| compound | symmetry | system | functional | remark | result |
|---|---|---|---|---|---|
| Sr6Cr2RuO12 | C2/m | (100) surface, ending in half a plane of O over SrO | DFT (r2SCAN) | - | site-projected magnetic moment of the outermost Cr atoms 1.35 μB; site-projected magnetic moment of the outermost Ru atoms 1.25 μB |
| Ce$_{2}$Mo$_{2}$C$_{3}$ | C2/m, #12 | (001) face, outermost layer Ce, subsurface C | DFT (r2SCAN) | - | work function φ 2.85 eV |
| 4H-SiC | P63mc | Ga on Si's site next to Si on C's site | hybrid DFT (HSE06) | Ga_Si–Si_C can rearrange into a lower defect | net spin moment at charge 0 1 μB; net spin moment at charge -1 0 μB |
| alpha-ZnP$_{2}$O$_{6}$ | - | substitutional Cl impurity at the O site (ClO), Wyck. 8f, x/a = 0.15, y/b = 0.26, z/c = 0.19 | r2SCAN with HSE06 band edges | - | zero-phonon line (ZPL) for hole capture at q = -1 4.57 eV; relaxation energy for hole capture in charge state -1 1.67 eV; average phonon energy for hole capture in charge state -1 59 meV; lower bound on the Huang–Rhys factor S for hole capture in charge state -1 28.4; classical nonradiative hole-trapping barrier (defect charge -1 before capture) 1.26 eV; PL peak position for radiative hole capture by the -1 charge state 2.90 eV |
| MoFe$_{2}$P$_{12}$ | Pbcn, #60 | - | DFT (r2SCAN) | - | hull distance 3 meV/atom; cohesive energy 4.07 eV atom⁻¹; density ρ 4.45 g/cc |
| Ag$_{2}$CuAsO$_{4}$ | P1, #1 | Ag antisite on the Cu site (AgCu), at the chemical potential limit most favorable to the defect | r2SCAN with HSE06 band edges | - | defect formation energy at the valence band maximum (q = 0) -0.07 eV |
| roterbärite (BiCuPdSe$_{3}$) | - | vacancy on the Pd sublattice (VPd) | r2SCAN with HSE06 band edges | - | emission FWHM at 300 K for hole capture in charge state +1 0.18 eV |
| CdGeAsP | Cc, #9 | substitutional Al impurity at the Ge site (AlGe), at the chemical potential limit most favorable to the defect | r2SCAN with HSE06 band edges | - | formation energy with the Fermi level at midgap 0.33 eV |